DFT results

compound & space group & method & result \\
\hline
Rb2SrPuO4 & P2/m & r2SCAN meta-GGA & distance between the nearest plutonium and oxygen atoms 2.18 Å; distance between the nearest strontium and oxygen atoms 2.52 Å; distance between the nearest rubidium and oxygen atoms 2.86 Å \\
cubic ScCa6S8 & Fm-3m & r2SCAN meta-GGA & distance between the nearest scandium and sulfur atoms 2.61 Å; distance between the nearest calcium and sulfur atoms 2.82 Å \\
monoclinic Al2PbSiO6 & C2/c & r2SCAN meta-GGA & distance between the nearest silicon and oxygen atoms 1.61 Å; distance between the nearest aluminum and oxygen atoms 1.74 Å; distance between the nearest lead and oxygen atoms 2.57 Å \\
LaSc5In6 & Immm & r2SCAN meta-GGA & distance between the nearest scandium and indium atoms 3.03 Å; distance between the nearest lanthanum and indium atoms 3.25 Å \\
orthorhombic Ir2RuMg8 & Immm & r2SCAN meta-GGA & distance between the nearest magnesium and iridium atoms 2.72 Å; NN Mg–Mg separation 2.72 Å; distance between the nearest magnesium and ruthenium atoms 2.79 Å \\
tetragonal Ga2AuPdBa & P4/nmm & r2SCAN meta-GGA & distance between the nearest palladium and gallium atoms 2.61 Å; distance between the nearest gold and gallium atoms 2.67 Å; distance between the nearest barium and gallium atoms 3.45 Å \\
tetragonal SnGaAgTe4 & I-4 & r²SCAN+rVV10 & distance between the nearest gallium and tellurium atoms 2.64 Å; distance between the nearest silver and tellurium atoms 2.78 Å; distance between the nearest tin and tellurium atoms 2.78 Å \\
triclinic Zr2ON2 & P1 & r2SCAN meta-GGA & distance between the nearest zirconium and nitrogen atoms 2.10 Å; distance between the nearest zirconium and oxygen atoms 2.10 Å \\
Li2SrCaI6 & R3 & r²SCAN+rVV10 & distance between the nearest lithium and iodine atoms 2.93 Å; distance between the nearest calcium and iodine atoms 3.11 Å; distance between the nearest strontium and iodine atoms 3.23 Å \\
tetragonal GaBe2CuTe4 & I-42m & r²SCAN+rVV10 & distance between the nearest beryllium and tellurium atoms 2.47 Å; distance between the nearest copper and tellurium atoms 2.54 Å; distance between the nearest gallium and tellurium atoms 2.61 Å \\
orthorhombic Ag2Mg5Ba & Immm & r2SCAN meta-GGA & distance between the nearest magnesium and silver atoms 2.70 Å; distance between the nearest barium and silver atoms 3.53 Å \\
orthorhombic C10H12Br6N4O & Fdd2 & r²SCAN+rVV10 & distance between the nearest hydrogen and bromine atoms 2.22 Å \\
monoclinic Sn3Cu2Cl8 & C2/m & r²SCAN+rVV10 & distance between the nearest copper and chlorine atoms 2.26 Å; distance between the nearest tin and chlorine atoms 2.81 Å \\
monoclinic PdNiTi2 & Pm & r2SCAN meta-GGA & distance between the nearest titanium and nickel atoms 2.59 Å; distance between the nearest titanium and palladium atoms 2.61 Å \\
orthorhombic Pd2AgF11 & Ibam & r²SCAN+rVV10 & distance between the nearest palladium and fluorine atoms 1.84 Å; distance between the nearest silver and fluorine atoms 2.02 Å \\
NaLi2TlI4 & I-42m & r²SCAN+rVV10 & distance between the nearest lithium and iodine atoms 2.79 Å; distance between the nearest sodium and iodine atoms 3.04 Å; distance between the nearest thallium and iodine atoms 3.34 Å \\